First-principles data

YScAg$_{3}$ (Cmcm, orthorhombic) was studied in HSE06, where its E$_{form}$ equals -0.29 eV per atom.
Cs$_{3}$Li$_{3}$Sb$_{2}$ (R$\bar{3}$m, rhombohedral) was studied in WC, where its E$_{form}$ equals -0.59 eV per atom.
Ta$_{2}$MoSi (Ama2, orthorhombic) was studied in PET-MAD-S 1.6 (machine-learned potential), where its E$_{form}$ equals -0.34 eV per atom.
In$_{5}$AlP$_{4}$As$_{2}$ (P3m1, trigonal) was studied in HSE06, where its E$_{form}$ equals -0.38 eV per atom.